Computed values

Sn₃GeSi₂N₈ (Pm), +1.5% biaxial strain parallel to (100), zero out-of-plane strain
functional: PBE
average nearest-neighbor distance ⟨d_NN⟩: 1.866 Å
shortest Sn–neighbor distance in the first coordination shell: 1.997 Å
distance from Sn to its farthest first-shell neighbor: 2.158 Å

half-Heusler HfNiSi, (001) plane strained biaxially by +1.5%
functional: PBE
theoretical direct band gap: 1.126 eV